Calculated properties

* InGaZnO₄ (amorphous), O atom (bonded to 3 In; 2.94 Å from the defect) at an O vacancy holding one H (charge +1; as H on metal; the missing O was bonded to 3 In and 1 Zn; nearest metals Zn at 1.8 Å, In at 2.1 Å, In at 2.4 Å, In at 2.5 Å and Ga at 3.6 Å): LAK on r2SCAN geometries (remark: such values missed their lab check; a learned potential made the glass) quadrupole coupling C_Q of ¹⁷O 4.61 MHz